B11 ZrAg [P4/nmm], at 6 GPa; GGA-PBEsol; change in volume: -4.360 %
KYS₂ [R-3m, no. 166], 2 GPa; GGA-PBEsol; change in volume: -3.810 %
AlBAs₂ [R3m, no. 160], 20 GPa; GGA-PBEsol; change in volume: -15.68 %
Nb2AlC MAX phase [P63/mmc], at 2 GPa; GGA-PBEsol; change in volume: -1.041 %
V2AlC MAX phase [P63/mmc], at 9 GPa; GGA-PBEsol; change in volume: -4.315 %
hexagonal ReB₂, 4 GPa; GGA-PBEsol; change in volume: -1.112 %
hcp Lu, 1.5 GPa; GGA-PBEsol; change in volume: -2.775 %
breithauptite (NiSb) [P6₃/mmc, no. 194], 5 GPa; GGA-PBEsol; change in volume: -3.505 %